First-principles data

Calculations on hexagonal Al1 Mo1 O3 [P63/mmc, hexagonal] with r²SCAN+U yield a density of 5.37 g/cm³ and an energy above competing phases of 15 meV/atom.

With DFT-r2SCAN, we obtain for Zn2Pt2SnO8 [Pnnm] (no spin) a density of 8.68 g/cm³ and a cohesive energy of 4.30 eV/atom.

With DFT-r2SCAN, we obtain for trigonal As1 Ca1 Mg2 P1 [P3m1, trigonal] a density of 2.89 g/cm³, an energy above competing phases of 4 meV/atom and a cohesive energy of 3.49 eV/atom.

Calculations on tetragonal Al1 In1 N2 [I-42d, tetragonal] with DFT-r2SCAN yield a density of 5.54 g/cm³, an energy above competing phases of 35 meV/atom and a cohesive energy of 4.72 eV/atom.

Calculations on orthorhombic As2 S2 Se1 [Pnma, orthorhombic] with r²SCAN+rVV10 yield a density of 3.61 g/cm³, an energy above competing phases of 26 meV/atom and a cohesive energy of 3.14 eV/atom.

Calculations on CuS [P4/nmm] with DFT-r2SCAN yield a density of 4.47 g/cm³, a cohesive energy of 3.53 eV/atom and a states at Fermi level of 0.979 per eV per atom. In experiments on CuS (P63/mmc), the cohesive energy is 670.2 kJ/mol (298.15 K, atomisation enthalpy at 298 K). In experiments on CuS (covellite, P63/mmc), the density is 4.68 g/cm³ (specific gravity).

With DFT-r2SCAN, we obtain for Heusler Co2FeGa a density of 8.88 g/cm³, an energy above competing phases of -14 meV/atom, a cohesive energy of 4.48 eV/atom and a states at Fermi level of 0.34 per eV per atom.

With r²SCAN+U, we obtain for TiTa2O6 [P42/mnm] (no spin) a density of 8.09 g/cm³.